Computed values

ordered ZrW₀.₅Mo₁.₅N₃ (No. 149) / PBEsol (remark: without LO-TO splitting) / highest zone-center phonon frequency: 608 cm⁻¹
CuHf₂Ge (No. 123) / MACE-MPA-0 (machine-learned potential) / elastic constant C44: 76.51 GPa / Poisson's ratio (Hill average): 0.335 / longitudinal speed of sound in a polycrystal: 3.929 km/s / transverse speed of sound in a polycrystal: 1.959 km/s / elastic Debye temperature: 253.1 K
ZnAg₂Au (No. 123), on the lattice of AuCu2Zn / optB88-vdW / lowest optical phonon at the zone centre (negative if imaginary): 130.0 cm⁻¹
La4AsPBr4 (C2/m) / rVV10 / calculated band gap: 0.00 eV
Rh₂YB₂C (No. 139) / r2SCAN / resistivity from phonons at 300 K (in the basal plane): 17.09 μΩ cm / resistivity from phonons at 300 K (along c): 21.46 μΩ cm / electron-phonon coupling constant λ: 0.392 / electrons' mean free path at 300 K: 8.168 nm
hexagonal CdS / r2SCAN / lattice constant a: 4.167 Å / lattice constant c: 6.774 Å / density: 4.710 g/cm³ / mean distance to the nearest neighbour: 2.547 Å / shortest distance from Cd to its first shell of neighbours: 2.547 Å / longest distance from Cd to its first shell of neighbours: 2.553 Å [experimental value: a = 5.83 Å, density 4.82 g/cm³ (300 K)]
GaHBr (Immm) / HISS / calculated band gap: 3.08 eV
ScBaLiP₂ (No. 119) / PBEsol / hole mass (harmonic mean over directions): 0.609 m_e / shear modulus (Hill average): 28.22 GPa / Young's modulus (Hill average): 70.98 GPa / elastic constant C11: 104.4 GPa / elastic constant C12: 20.89 GPa